Relaxed structures from a DFT study of Zn at the coincidence interface of Mo(110) with Ti(0001)

They can include metastable forms and reference structures, such as a clean host or a free molecule. Learned potentials proposed many of the starting structures, and made any amorphous part.

A slab (Mo90Ti56Zn, net moment 12.6 μB), relaxed in r2SCAN with the first 29 atoms held:
147
Lattice="0 7.7175 0 -13.6428 0 0 0 0 33.23" pbc="T T F"
Ti -8.291 3.054 13.339
Ti -9.329 5.986 13.331
Ti -7.268 0.128 13.408
Ti -10.351 1.197 13.42
Ti -13.25 1.734 13.438
Ti -2.464 1.994 13.427
Ti -5.329 2.305 13.435
Ti -11.328 4.028 13.448
Ti -0.557 4.403 13.429
Ti -3.414 4.654 13.423
Ti -6.286 5.035 13.434
Ti -1.513 7.059 13.43
Ti -4.371 7.33 13.424
Ti -12.299 6.763 13.455
Mo -11.559 0.61 15.735
Mo -0.627 0.633 15.671
Mo -8.83 0.688 15.682
Mo -3.367 0.73 15.662
Mo -6.092 0.772 15.713
Mo -12.452 3.169 15.702
Mo -9.736 3.237 15.693
Mo -1.538 3.235 15.662
Mo -7.003 3.317 15.715
Mo -4.283 3.332 15.669
Mo -13.357 5.752 15.683
Mo -10.648 5.784 15.722
Mo -2.453 5.841 15.659
Mo -7.922 5.859 15.689
Mo -5.194 5.923 15.683
Zn -6.529 5.206 4.593
Ti -5.769 0.861 6.433
Ti -3.85 3.121 6.428
Ti -2.877 0.365 6.505
Ti -8.677 1.456 6.534
Ti -0.879 2.587 6.501
Ti -9.608 4.229 6.486
Ti -12.579 4.795 6.534
Ti -1.882 5.31 6.509
Ti -4.809 5.837 6.541
Ti -13.573 7.551 6.531
Ti -11.588 2.016 6.576
Ti -6.75 3.608 6.647
Ti -7.709 6.405 6.632
Ti -10.619 6.95 6.556
Ti -7.329 0.428 8.724
Ti -10.269 0.935 8.746
Ti -13.227 1.533 8.724
Ti -2.48 2.058 8.665
Ti -5.338 2.511 8.699
Ti -11.257 3.754 8.714
Ti -0.537 4.278 8.706
Ti -3.466 4.754 8.697
Ti -12.26 6.506 8.724
Ti -1.543 7.011 8.689
Ti -4.458 7.521 8.701
Ti -8.404 3.132 8.765
Ti -6.362 5.31 8.8
Ti -9.328 5.889 8.773
Ti -2.868 0.371 11.097
Ti -5.749 0.789 11.1
Ti -11.653 2.094 11.149
Ti -0.94 2.644 11.113
Ti -3.831 3.068 11.091
Ti -6.683 3.51 11.096
Ti -9.685 4.145 11.14
Ti -12.619 4.868 11.145
Ti -1.899 5.369 11.106
Ti -4.771 5.788 11.111
Ti -7.648 6.273 11.126
Ti -13.614 7.619 11.13
Ti -8.669 1.302 11.158
Ti -10.709 7.002 11.155
Mo -10.629 1.95 17.925
Mo -13.37 1.958 17.889
Mo -7.923 1.992 17.934
Mo -5.189 1.994 17.885
Mo -2.457 1.977 17.867
Mo -11.542 4.52 17.91
Mo -8.825 4.549 17.943
Mo -0.636 4.533 17.875
Mo -6.104 4.573 17.895
Mo -3.368 4.558 17.866
Mo -12.458 7.098 17.902
Mo -9.724 7.104 17.941
Mo -7.016 7.145 17.913
Mo -4.278 7.135 17.874
Mo -1.547 7.113 17.869
Mo -11.558 0.685 20.131
Mo -8.82 0.689 20.137
Mo -6.088 0.692 20.123
Mo -3.364 0.694 20.108
Mo -0.642 0.683 20.112
Mo -12.466 3.254 20.123
Mo -9.735 3.263 20.138
Mo -6.995 3.262 20.131
Mo -4.273 3.27 20.111
Mo -1.551 3.26 20.108
Mo -13.375 5.825 20.117
Mo -10.648 5.834 20.137
Mo -7.906 5.832 20.136
Mo -5.18 5.841 20.115
Mo -2.457 5.836 20.106
Mo -2.456 1.976 22.345
Mo -3.364 4.548 22.345
Mo -0.641 4.548 22.347
Mo -4.272 7.121 22.347
Mo -1.549 7.121 22.346
Mo -13.375 1.976 22.35
Mo -10.643 1.974 22.362
Mo -7.911 1.976 22.36
Mo -5.181 1.976 22.351
Mo -11.555 4.547 22.36
Mo -8.822 4.548 22.36
Mo -6.091 4.549 22.356
Mo -12.465 7.12 22.355
Mo -9.733 7.12 22.361
Mo -7.001 7.121 22.359
Mo -11.556 0.69 24.595
Mo -8.822 0.689 24.599
Mo -6.09 0.689 24.594
Mo -3.364 0.69 24.588
Mo -0.64 0.69 24.589
Mo -12.465 3.263 24.593
Mo -9.734 3.262 24.598
Mo -7 3.262 24.596
Mo -4.273 3.262 24.59
Mo -1.549 3.262 24.587
Mo -13.374 5.835 24.591
Mo -10.645 5.835 24.597
Mo -7.911 5.835 24.598
Mo -5.181 5.834 24.592
Mo -2.456 5.835 24.587
Mo -13.375 1.979 26.719
Mo -10.645 1.979 26.72
Mo -7.912 1.973 26.719
Mo -5.181 1.972 26.718
Mo -2.456 1.976 26.718
Mo -8.823 4.548 26.719
Mo -6.091 4.545 26.719
Mo -3.364 4.547 26.718
Mo -11.555 4.551 26.719
Mo -0.641 4.551 26.718
Mo -12.465 7.124 26.719
Mo -9.734 7.123 26.719
Mo -7.001 7.117 26.719
Mo -4.272 7.118 26.718
Mo -1.549 7.122 26.718

A slab (Mo90Ti56Zn, net moment 12.6 μB), relaxed in r2SCAN with the first 29 atoms held:
147
Lattice="0 7.7175 0 -13.6428 0 0 0 0 33.23" pbc="T T F"
Ti -8.291 3.054 13.339
Ti -9.329 5.986 13.331
Ti -7.268 0.128 13.408
Ti -10.351 1.197 13.42
Ti -13.25 1.734 13.438
Ti -2.464 1.994 13.427
Ti -5.329 2.305 13.435
Ti -11.328 4.028 13.448
Ti -0.557 4.403 13.429
Ti -3.414 4.654 13.423
Ti -6.286 5.035 13.434
Ti -1.513 7.059 13.43
Ti -4.371 7.33 13.424
Ti -12.299 6.763 13.455
Mo -11.559 0.61 15.735
Mo -0.627 0.633 15.671
Mo -8.83 0.688 15.682
Mo -3.367 0.73 15.662
Mo -6.092 0.772 15.713
Mo -12.452 3.169 15.702
Mo -9.736 3.237 15.693
Mo -1.538 3.235 15.662
Mo -7.003 3.317 15.715
Mo -4.283 3.332 15.669
Mo -13.357 5.752 15.683
Mo -10.648 5.784 15.722
Mo -2.453 5.841 15.659
Mo -7.922 5.859 15.689
Mo -5.194 5.923 15.683
Zn -5.543 2.452 4.58
Ti -2.879 0.38 6.427
Ti -4.788 5.828 6.429
Ti -8.647 1.459 6.47
Ti -11.603 2.032 6.548
Ti -0.901 2.564 6.525
Ti -3.833 3.091 6.532
Ti -12.599 4.794 6.534
Ti -1.898 5.335 6.519
Ti -7.703 6.405 6.514
Ti -13.548 7.555 6.515
Ti -5.78 0.853 6.635
Ti -6.74 3.638 6.621
Ti -9.648 4.185 6.558
Ti -10.606 6.968 6.598
Ti -7.438 0.362 8.743
Ti -10.278 0.996 8.732
Ti -13.206 1.528 8.721
Ti -2.496 2.015 8.697
Ti -11.29 3.756 8.732
Ti -0.564 4.271 8.704
Ti -3.488 4.771 8.704
Ti -6.352 5.384 8.706
Ti -9.274 5.871 8.749
Ti -12.262 6.495 8.73
Ti -1.518 7.04 8.671
Ti -4.373 7.478 8.701
Ti -5.379 2.553 8.791
Ti -8.352 3.098 8.76
Ti -2.868 0.361 11.089
Ti -5.751 0.781 11.094
Ti -8.658 1.309 11.148
Ti -0.934 2.643 11.116
Ti -3.815 3.068 11.11
Ti -6.688 3.539 11.101
Ti -9.693 4.143 11.148
Ti -12.628 4.872 11.147
Ti -1.903 5.376 11.103
Ti -4.795 5.777 11.101
Ti -7.649 6.258 11.132
Ti -10.692 6.999 11.142
Ti -13.608 7.622 11.13
Ti -11.657 2.093 11.152
Mo -10.629 1.95 17.925
Mo -13.37 1.958 17.889
Mo -7.923 1.992 17.935
Mo -5.189 1.994 17.885
Mo -2.457 1.977 17.866
Mo -11.542 4.52 17.91
Mo -8.824 4.549 17.943
Mo -0.636 4.533 17.875
Mo -6.104 4.573 17.895
Mo -3.368 4.558 17.866
Mo -12.458 7.098 17.902
Mo -9.724 7.104 17.941
Mo -7.016 7.145 17.913
Mo -4.278 7.135 17.874
Mo -1.547 7.113 17.869
Mo -11.558 0.685 20.131
Mo -8.82 0.689 20.137
Mo -6.088 0.692 20.123
Mo -3.364 0.694 20.108
Mo -0.642 0.683 20.112
Mo -12.466 3.254 20.123
Mo -9.735 3.263 20.139
Mo -6.995 3.262 20.131
Mo -4.273 3.27 20.111
Mo -1.551 3.26 20.108
Mo -13.375 5.825 20.117
Mo -10.648 5.834 20.136
Mo -7.906 5.832 20.136
Mo -5.181 5.841 20.115
Mo -2.457 5.836 20.106
Mo -2.456 1.976 22.345
Mo -3.364 4.548 22.345
Mo -0.641 4.548 22.347
Mo -4.272 7.121 22.347
Mo -1.549 7.121 22.346
Mo -13.375 1.976 22.35
Mo -10.644 1.974 22.361
Mo -7.911 1.976 22.36
Mo -5.181 1.976 22.351
Mo -11.555 4.547 22.36
Mo -8.822 4.548 22.36
Mo -6.091 4.549 22.356
Mo -12.465 7.12 22.355
Mo -9.733 7.12 22.361
Mo -7.001 7.121 22.359
Mo -11.556 0.69 24.595
Mo -8.822 0.689 24.599
Mo -6.09 0.689 24.594
Mo -3.364 0.69 24.588
Mo -0.64 0.69 24.589
Mo -12.465 3.263 24.593
Mo -9.734 3.262 24.598
Mo -7 3.262 24.596
Mo -4.273 3.262 24.59
Mo -1.549 3.262 24.587
Mo -13.374 5.835 24.591
Mo -10.645 5.835 24.597
Mo -7.911 5.834 24.598
Mo -5.181 5.834 24.592
Mo -2.457 5.835 24.587
Mo -13.375 1.979 26.719
Mo -10.645 1.979 26.72
Mo -7.912 1.973 26.719
Mo -5.181 1.972 26.718
Mo -2.456 1.976 26.718
Mo -8.823 4.548 26.719
Mo -6.091 4.545 26.719
Mo -3.364 4.547 26.718
Mo -11.555 4.551 26.719
Mo -0.641 4.551 26.718
Mo -12.465 7.124 26.719
Mo -9.734 7.123 26.719
Mo -7.001 7.118 26.719
Mo -4.272 7.118 26.718
Mo -1.549 7.122 26.718

A slab (Mo90Ti56Zn, net moment 15.3 μB), relaxed in r2SCAN with the first 29 atoms held:
147
Lattice="0 7.7175 0 -13.6428 0 0 0 0 33.23" pbc="T T F"
Ti -8.291 3.054 13.339
Ti -9.329 5.986 13.331
Ti -7.268 0.128 13.408
Ti -10.351 1.197 13.42
Ti -13.25 1.734 13.438
Ti -2.464 1.994 13.427
Ti -5.329 2.305 13.435
Ti -11.328 4.028 13.448
Ti -0.557 4.403 13.429
Ti -3.414 4.654 13.423
Ti -6.286 5.035 13.434
Ti -1.513 7.059 13.43
Ti -4.371 7.33 13.424
Ti -12.299 6.763 13.455
Mo -11.559 0.61 15.735
Mo -0.627 0.633 15.671
Mo -8.83 0.688 15.682
Mo -3.367 0.73 15.662
Mo -6.092 0.772 15.713
Mo -12.452 3.169 15.702
Mo -9.736 3.237 15.693
Mo -1.538 3.235 15.662
Mo -7.003 3.317 15.715
Mo -4.283 3.332 15.669
Mo -13.357 5.752 15.683
Mo -10.648 5.784 15.722
Mo -2.453 5.841 15.659
Mo -7.922 5.859 15.689
Mo -5.194 5.923 15.683
Ti -2.847 0.35 6.503
Ti -5.771 0.864 6.512
Ti -8.691 1.431 6.548
Ti -0.887 2.571 6.523
Ti -3.816 3.094 6.499
Ti -6.745 3.618 6.519
Ti -12.584 4.781 6.544
Ti -1.868 5.318 6.512
Ti -4.792 5.836 6.506
Ti -7.72 6.382 6.531
Ti -13.558 7.538 6.534
Ti -11.606 2.015 6.558
Ti -9.655 4.199 6.57
Ti -10.627 6.967 6.572
Ti -7.359 0.351 8.717
Ti -13.221 1.52 8.728
Ti -2.49 2.034 8.696
Ti -5.397 2.552 8.691
Ti -8.326 3.116 8.737
Ti -11.281 3.731 8.742
Ti -0.551 4.269 8.715
Ti -3.462 4.772 8.698
Ti -6.382 5.309 8.698
Ti -12.252 6.487 8.735
Ti -1.523 7.011 8.702
Ti -4.431 7.518 8.696
Ti -10.293 0.97 8.755
Ti -9.307 5.906 8.754
Ti -2.871 0.36 11.103
Ti -5.747 0.801 11.102
Ti -0.94 2.637 11.117
Ti -3.835 3.068 11.105
Ti -6.679 3.53 11.103
Ti -9.682 4.139 11.145
Ti -1.906 5.364 11.108
Ti -4.793 5.789 11.105
Ti -7.641 6.263 11.125
Ti -13.609 7.615 11.134
Ti -8.656 1.306 11.153
Ti -11.66 2.089 11.158
Ti -12.624 4.866 11.15
Ti -10.695 6.995 11.152
Mo -10.63 1.949 17.926
Mo -13.371 1.956 17.888
Mo -7.924 1.991 17.934
Mo -5.191 1.993 17.887
Mo -2.458 1.976 17.868
Mo -11.543 4.519 17.91
Mo -8.826 4.547 17.944
Mo -0.636 4.532 17.876
Mo -6.105 4.572 17.896
Mo -3.371 4.556 17.867
Mo -12.459 7.097 17.903
Mo -9.725 7.102 17.941
Mo -7.017 7.143 17.915
Mo -4.278 7.134 17.874
Mo -1.548 7.111 17.87
Mo -11.559 0.681 20.131
Mo -8.823 0.688 20.139
Mo -6.088 0.692 20.122
Mo -3.367 0.692 20.109
Mo -0.644 0.679 20.113
Mo -12.467 3.251 20.125
Mo -9.737 3.264 20.138
Mo -6.996 3.261 20.132
Mo -4.273 3.269 20.112
Mo -1.553 3.256 20.107
Mo -13.376 5.821 20.119
Mo -10.65 5.832 20.136
Mo -7.908 5.832 20.137
Mo -5.182 5.84 20.118
Mo -2.459 5.833 20.108
Mo -13.379 1.972 22.346
Mo -2.457 1.973 22.347
Mo -3.365 4.545 22.346
Mo -0.643 4.547 22.348
Mo -4.274 7.12 22.348
Mo -1.553 7.117 22.344
Mo -10.645 1.972 22.365
Mo -7.911 1.975 22.356
Mo -5.183 1.974 22.354
Mo -11.557 4.545 22.362
Mo -8.824 4.547 22.361
Mo -6.091 4.548 22.355
Mo -12.467 7.117 22.356
Mo -9.734 7.118 22.363
Mo -7.003 7.119 22.361
Mo -11.562 0.693 24.588
Mo -8.817 0.696 24.585
Mo -6.093 0.69 24.594
Mo -3.363 0.687 24.592
Mo -0.635 0.68 24.594
Mo -12.475 3.252 24.579
Mo -9.732 3.254 24.591
Mo -7.009 3.267 24.601
Mo -4.278 3.259 24.594
Mo -1.55 3.256 24.587
Mo -13.385 5.834 24.588
Mo -10.647 5.832 24.599
Mo -7.904 5.83 24.595
Mo -5.183 5.832 24.591
Mo -2.459 5.832 24.586
Mo -13.382 1.968 26.715
Mo -10.648 1.976 26.724
Mo -7.91 1.979 26.715
Mo -5.183 1.974 26.722
Mo -2.459 1.968 26.722
Mo -11.58 4.512 26.707
Mo -6.095 4.549 26.729
Mo -3.365 4.543 26.72
Mo -0.656 4.553 26.725
Mo -6.991 7.11 26.727
Mo -4.275 7.116 26.72
Mo -1.55 7.113 26.728
Mo -9.713 7.155 26.706
Mo -8.83 4.554 26.769
Mo -12.462 7.112 26.768
Zn -10.645 5.835 28.73
